First-principles data

Q: What does r2SCAN+SOC give for RbLi2F3(100) in Immm (7.7-Å-thick slab)?
A: The electron affinity is 0.51 eV.

Q: What does HSE06@PBE give for the (10$\bar{1}$0) face of wurtzite cadmium(II) selenide in P6$_3$mc (11.2 Å film)?
A: The electron affinity is 4.34 eV.
Experiment gives CdSe (hexagonal, P63mc) an electron affinity of 4.95 eV.

Task: estimate the r2SCAN meta-GGA result for the (100) face of cesium tribromocuprate(II) in I4/mmm (7.3 Å film).
Answer: electron affinity 5.69 eV

Q: What does r2SCAN meta-GGA give for the (110) face of Cs$_2$NaTiBr$_6$ in Fm$\bar{3}$m (11.5 Å film)?
A: The electron affinity is 4.53 eV.